Simulation summary

We ran r²SCAN on ordered Sc4RuZn0.5Hg0.5 (I4/mmm) and found that its DOS near E_F (about ±0.4 eV) is 0.863 states/eV per atom, its spin polarisation near the Fermi level is 32.33 % and its maximum spin magnetic moment on a single atom is 0.295 Bohr magnetons. When WMnFeGa (P4_222) is calculated with LAK, the DOS near E_F (about ±0.4 eV) is 0.301 states/eV per atom. We ran r²SCAN on Sr2Bi2S7 (Imma) and found that its DOS near E_F (about ±0.4 eV) is 0.258 states/eV per atom. We ran GGA-PBEsol on AuCu5 (Pmmn) (-0.75% uniaxial strain along [001]) and found that its DOS near E_F (about ±0.4 eV) is 0.303 states/eV per atom, its E_strained − E_unstrained is 0.419 meV per atom and its uniaxial tensile stress (negative in compression) is -1.333 GPa. When NpNi2Ge2 (I4/mmm) is calculated with GGA-PBEsol, the DOS near E_F (about ±0.4 eV) is 1.818 states/eV per atom and the maximum spin magnetic moment on a single atom is 3.442 Bohr magnetons. When Hg2Sn2AsSb3 (P1) is calculated with MS-PBEl, the DOS near E_F (about ±0.4 eV) is 0.111 states/eV per atom. When Ti2Ir2CoCuAl2 (P-4m2) (spins parallel) is calculated with HISS, the DOS near E_F (about ±0.4 eV) is 0.369 states/eV per atom, the spin polarisation near the Fermi level is 31.32 % and the maximum spin magnetic moment on a single atom is 1.725 Bohr magnetons. We ran MS1 on TaMo15 (Pm-3m) (+1.5% biaxial strain in the (001) plane) and found that its DOS near E_F (about ±0.4 eV) is 0.578 states/eV per atom.